Computed values

InGaZnO4 in the amorphous phase, O atom (bonded to 1 In, 1 Ga and 1 Zn; 2.70 Å from the defect) at an O vacancy holding two H (charge 0; as two H on metals; the missing O was bonded to 3 In and 1 Zn; nearest metals In at 1.8 Å, Zn at 2.0 Å, In at 2.2 Å, In at 2.6 Å and Ga at 3.5 Å) / HSE06 on r2SCAN geometries (remark: such values missed their lab check; a learned potential made the glass; includes a lasting rearrangement of the glass) / ¹⁷O NMR quadrupolar coupling parameter C_Q 5.15 MHz